Simulation summary

According to a dielectric-dependent hybrid with spin–orbit coupling, LaSc0.75In0.25O3/LaScO3 on GdScO3(001) has a valence band offset ΔE$_v$ (positive if lower in LaScO$_3$) of 0.060 eV, a computed band gap of LaSc$_{0.75}$In$_{0.25}$O$_3$ of 6.468 eV and a computed band gap of LaScO$_3$ of 6.209 eV. According to HSE06 with spin–orbit coupling, the interface of Al$_{0.5625}$Ga$_{0.4375}$N with In$_{0.0625}$Al$_{0.625}$Ga$_{0.3125}$N, pseudomorphic on GaN(0001) (remark: this method failed a lab check: barrier for holes) has a valence band offset ΔE$_v$ (positive if lower in In$_{0.0625}$Al$_{0.625}$Ga$_{0.3125}$N) of 0.070 eV. According to HSE06 with spin–orbit coupling, the interface of Al$_{0.5625}$Ga$_{0.4375}$Sb with Zn$_{0.1875}$Cd$_{0.8125}$Se$_{0.75}$Te$_{0.25}$, pseudomorphic on GaSb(110) has a valence band offset ΔE$_v$ (positive if lower in Zn$_{0.1875}$Cd$_{0.8125}$Se$_{0.75}$Te$_{0.25}$) of 1.016 eV, a computed band gap of Al$_{0.5625}$Ga$_{0.4375}$Sb of 1.196 eV and a computed band gap of Zn$_{0.1875}$Cd$_{0.8125}$Se$_{0.75}$Te$_{0.25}$ of 1.266 eV. According to a dielectric-dependent hybrid with spin–orbit coupling, the interface of Ba$_{0.5}$Ca$_{0.5}$HfO$_3$ with lead zirconate, pseudomorphic on LaInO$_3$(001) has a valence band offset ΔE$_v$ (positive if lower in PbZrO$_3$) of -1.196 eV, a computed band gap of Ba$_{0.5}$Ca$_{0.5}$HfO$_3$ of 6.078 eV and a computed band gap of PbZrO$_3$ of 3.536 eV. At the HSE06 with spin–orbit coupling level, the interface of Al$_{0.125}$Ga$_{0.875}$N with Al$_{0.6875}$Ga$_{0.3125}$N, pseudomorphic on GaN(0001) (remark: this method failed a lab check: barrier for holes) shows a valence band offset ΔE$_v$ (positive if lower in Al$_{0.6875}$Ga$_{0.3125}$N) of 0.298 eV. At the a dielectric-dependent hybrid with spin–orbit coupling level, LaScO3/CaZrO3 on LaSc0.25In0.75O3(001) shows a valence band offset ΔE$_v$ (positive if lower in CaZrO$_3$) of 0.476 eV, a computed band gap of LaScO$_3$ of 6.090 eV and a computed band gap of CaZrO$_3$ of 5.981 eV. According to a dielectric-dependent hybrid with spin–orbit coupling, the interface of β-AlIn$_{0.5}$Ga$_{0.5}$O$_3$ with β-Al$_{0.75}$In$_{0.25}$GaO$_3$, pseudomorphic on β-Ga$_2$O$_3$($\bar{2}$01) (remark: this method failed a lab check: barrier for holes) has a valence band offset ΔE$_v$ (positive if lower in β-Al$_{0.75}$In$_{0.25}$GaO$_3$) of 0.192 eV. According to a dielectric-dependent hybrid with spin–orbit coupling, the interface of KTa$_{0.75}$Sb$_{0.25}$O$_3$ with LaAl$_{0.5}$Sc$_{0.5}$O$_3$, pseudomorphic on KTa$_{0.75}$Sb$_{0.25}$O$_3$(001) has a valence band offset ΔE$_v$ (positive if lower in LaAl$_{0.5}$Sc$_{0.5}$O$_3$) of -0.342 eV, a computed band gap of KTa$_{0.75}$Sb$_{0.25}$O$_3$ of 4.124 eV and a computed band gap of LaAl$_{0.5}$Sc$_{0.5}$O$_3$ of 6.241 eV.